Crystal  Space group  System  Functional  Remark  Result
indium sulfide (InS2)  C2/m, #12  no spin  r²SCAN+rVV10  -  density 4.34 g/cm³; cohesive energy 3.50 eV/atom
low quartz (SiO2)  -  -  r²SCAN0  -  net magnetic moment 0.0 μB/atom
Co2FeSbO6  Pna21, #33  -  r²SCAN+U  -  net magnetic moment 0.0 μB/atom
lanthanum niobium oxide (La2Nb2O7)  Fd-3m, #227  -  r2SCAN  the magnetic order is undecided  largest atomic moment 0.47 μB; magnetisation 0.00 T; size of the spin polarisation at Fermi level 0.00 %; lead of parallel spins over the best other order -3 meV per magnetic atom